First-principles data

| crystal | symmetry | case | theory | result |
|---|---|---|---|---|
| cubic Zn₂La | Fd-3m, cubic | neutral Zn-site vacancy, periodic cell with 24 atoms | PBE | density of states within about 0.4 eV of the Fermi energy 0.709 states/eV per atom |
| Zr2Au | I4/mmm | - | r2SCAN+rVV10 | average Fermi velocity 4.512 10⁵ m/s |
| monoclinic GeSiO₄ | P2₁, monoclinic | neutral O-site vacancy (site 3 of 4), periodic cell with 24 atoms | HSE06@PBE | computed maximum gap around the Fermi energy 6.014 eV; computed HOMO-LUMO energy gap ΔEHL 6.014 eV |
| Mo2Ni3P | P63/mmc | (10-10) surface, 8.1 Å film | PBEsol | WF 4.82 eV |